[r2SCAN+rVV10] yttrium orthosilicate (001) (X2 oxyorthosilicate type) covered by rhenium (0001) (remark: this method failed a lab check: a work of adhesion's change between two substrates): separation work = 1.26 J/m^2, min(W_sep, 2γ_metal) = 1.26 J/m^2, contact angle θ = 127 deg
[r2SCAN+rVV10] B-terminated vanadium diboride (0001) (aluminium diboride type) covered by lead (001): separation work = 1.55 J/m^2, min(W_sep, 2γ_metal) = 0.93 J/m^2, contact angle θ = 0 deg, interlayer distance at the interface = 2.41 Å
[r²SCAN] tin triphosphide on beryllium telluride (110): interfacial energy per unit area (γ_int) = 0.83 J/m^2
[r²SCAN] PtSn2 on gallium nitride (000-1): interfacial energy per unit area (γ_int) = 1.49 J/m^2